Formula	Space group	System	Functional	Remark	Result
TiAg₂Ga	P6₃/mmc	-	DFT (r2SCAN)	-	density of states within about 0.2 eV of the Fermi energy 0.635 states/eV per atom
LaScTe	P4/nmm	-	SOGGA	doubtful: the average over energy may be far from the value at the Fermi level itself, and can even change the other way	density of states within about 0.2 eV of the Fermi energy 0.854 states/eV per atom
ordered Zr₂CS₀.₅Se₀.₅	P6̄m2	-	vdW-DF2	-	density of states within about 0.2 eV of the Fermi energy 0.243 states/eV per atom
Fe2AlGe	Fm-3m	-	DFT (PBEsol)	-	density of states within about 0.2 eV of the Fermi energy 0.867 states/eV per atom; average vF 3.028 10⁵ m/s; spin polarization P close to the Fermi level -17.18 %; largest local spin magnetic moment μ_spin 0.119 μB
ZrRuAg2	P4/mmm	-	LDA+SOC	-	density of states within about 0.2 eV of the Fermi energy 0.148 states/eV per atom
Ta₄N₃	I4/mmm	[001] axis strained uniaxially by +1.6%	r²SCAN+SOC	-	density of states within about 0.2 eV of the Fermi energy 0.265 states/eV per atom; E(ε) − E(0) 4.926 meV per atom; uniaxial tensile stress (negative in compression) 8.066 GPa
ErPtBi	F-43m	-	SOGGA11	-	density of states within about 0.2 eV of the Fermi energy 2.742 states/eV per atom; average vF 0.695 10⁵ m/s; spin polarization P close to the Fermi level -91.35 %; largest local spin magnetic moment μ_spin 2.628 μB
LaGeAl₃	I4mm	-	hybrid DFT (HSE06)	-	density of states within about 0.2 eV of the Fermi energy 0.259 states/eV per atom